Simulation summary

monoclinic HfO2 in No. 14 by DD-r²SCANH with spin-orbit coupling -> theoretical band gap 6.54 eV; vs experimental value: band gap 5.8 eV (monoclinic)
tetragonal Br8Rb2Sn4Te in No. 87 by HSEsol -> theoretical band gap 2.73 eV